OH-terminated α-cristobalite SiO₂(101) with 4.9 single Si-OH groups per nm², band of the bend of OH bonded to Si (mixed with the Si-O stretch of OH bonded to Si; motion of the slab's own bonds; the higher in wavenumber of 2 such; one mode per cell) at the reacting site after the step O-SiMe3* + [AlMe2(OiPr)]2 → O-Al2Me3(OiPr)2* + SiMe4 (earlier: SiMe3(NMe2) binds at O-H and loses NMe2 as HNMe2), 1.6 nm² supercell
functional: r2SCAN+rVV10
remark: such values missed their lab check in r2SCAN+rVV10; the product may have lower forms
harm. freq.: 962 cm^-1

clean Si(100)-p(2×2) with buckled dimers, band of the Si-Si stretch of Si bonded to three C and Si (mixed with the motion of the slab's own bonds; one mode per cell) at the reacting site after the step SiMe3(NMe2) → SiMe3* + NMe2*, 1.2 nm² supercell
functional: rev-vdW-DF2
remark: the product may have lower forms
harm. freq.: 442 cm^-1

β-Si₃N₄, (P_Si + B_Si) complex, charge +1, C1 symmetry, local vibrational mode: the highest of 2 found about its light atoms, in a phonon gap
functional: PBEsol at r2SCAN's lattice
remark: its lab check passed, but had no case like this; the defect has a further local mode, which wasn't calculated
ω_harm (84-site cell, 1 k-point): 809 cm^-1

hydroxylated (1̄11) surface of monoclinic HfO₂ with 2.3 terminal OH/nm² and 2.3 bridging OH/nm², band of the O-H stretch of hydrogen-bonded OH bonded to two Hf (the lower in wavenumber of 2 such; one mode per cell) at the reacting site after the step O-H* + MoF6 → O-MoF5* + HF, 1.3 nm² supercell
functional: r2SCAN+rVV10
remark: such values missed their lab check in r2SCAN+rVV10; other bonds also changed, which the equation doesn't show; the product may have lower forms
harm. freq.: 3191 cm^-1
harmonic frequency ω of the deuterated analog (D for H): 2326 cm^-1